DFT results

Within BEEF-vdW, the (110) surface of ScNi2Ga (Fm-3m) (10.5 Å film) is found to have a calculated band gap of 0.00 eV.

A two-dimensional structure of trigonal MnSeTe (#156) (1 layer thick) was studied in SCAN+rVV10, where its calculated band gap equals 0.00 eV.